We ran HSE06 on a nanosheet of ordered In0.875Ga0.125Se (remark: doubtful) and found that its ionization potential is 6.5 eV.
We ran HSE06 on the (100) facet of Na3CrO4 (I-42m) (7.5 Å thin film) and found that its conduction band minimum below the vacuum level is 4.1 eV.
When a Se substitutional on S (SeS) in CuIn2AsS2 (I-4m2) (substitution level 1/10) is calculated with PET-OMAD-S (machine-learned potential), the substitution energy E_sub is 0.2 eV.
When a neutral Sn vacancy (4-fold site) in Sr2Ir4ZnSn3 (P-4m2) (30-atom cell) is calculated with LDA, the average DOS within approximately ±0.4 eV of the Fermi level is 0.523 states/eV per atom.
We ran r²SCAN on a Ga substitutional on Al (GaAl) in Ta3Al2C (P4132) (substitution level 1/8) and found that its substitution energy E_sub is 0.2 eV.
When cubic antiperovskite Ca3SiO is calculated with r²SCAN, the polycrystalline longitudinal elastic wave velocity v_l is 7.335 km s⁻¹, the aggregate shear-wave velocity V_S is 4.623 km s⁻¹ and the Debye temperature from elastic wave velocities is 550.3 K.
When TiVWCo9 (R3m) is calculated with PBEsol, the lattice constant a is 4.982 angstrom, the length of lattice vector c is 18.14 angstrom, the volumetric mass density is 10.39 g/cm3, the average nearest-neighbor distance ⟨d_NN⟩ is 2.429 angstrom and the mean separation ⟨d⟩ between cobalt and its 12 closest neighbors is 2.481 angstrom.
We ran BEEF-vdW on a neutral Sn vacancy (site 2 of 2) in TiSn2PtSe8 (P3m1) (36-atom cell) (remark: doubtful: the moment doesn't fit the electron count, so bands are partly filled on this k-mesh) and found that its net μ_spin per cell is 1.126 μB and its highest spin magnetic moment among all atomic sites is 0.135 μB.
When the (100) surface of YSc2N3 (Cmcm) (5.7 Å film) is calculated with HSE06, the calculated lowest direct bandgap is 2.198 eV.
When an In substitutional on Sn (InSn) in Ba3LaSn2O9 (P-3m1) (substitution level 1/4) is calculated with r2SCAN+SOC, the substitution energy E_sub is 2.4 eV.
When AgGaO2 (Pna21) is calculated with optB86b-vdW (remark: doubtful: it includes the strain energy of another functional's geometry), the formation energy per atom is -1.3 eV atom⁻¹.
We ran PBEsol on SrAgZnSi2 (I-4m2) and found that its bulk modulus is 79 GPa.
When Hf3Rh2In3 (P-62m) is calculated with GAM, the average DOS within approximately ±0.4 eV of the Fermi level is 0.587 states/eV per atom.
When an In substitutional on Pt (InPt) in Li2PtH6 (Fm-3m) (substitution level 1/8) is calculated with r2SCAN+D3(BJ), the substitution energy E_sub is 6.1 eV.
When the (100) facet of Pb4SnTe5 (Immm) (4.5 Å thin film) is calculated with LDA, the conduction band minimum below the vacuum level is 3.7 eV.
When a Bi substitutional on Ca (BiCa) in perovskite CaTiO3 (Pnma) (12.5% Bi-doped) is calculated with M08-SO (remark: doubtful), the net μ_spin per cell is 0.500 μB and the highest spin magnetic moment among all atomic sites is 0.079 μB.